Calculated properties

HISS predicts that MAX-phase Mo2GaC(10-10) (5.3 Å thick film) has a theoretical band gap of 0.0 eV. Experimentally, bulk Mo2GaC (MAX phase, P63/mmc) has a band gap of 0 eV (a metal, no gap). hybrid DFT (HSE06) gives Zr3Pd2Zn7 in C2/m a density of states within about 0.4 eV of the Fermi energy of 0.679 states/eV per atom. hybrid DFT (HSE06) gives Sr3Bi2O(110) in No. 63 (3.8 Å thick film) a density of states within about 0.2 eV of the Fermi energy of 1.000 states/eV per atom. PET-OMat-S (machine-learned potential) predicts that NiCu8Ga6 in No. 148 has an average volume per atom of 14 Å^3/atom.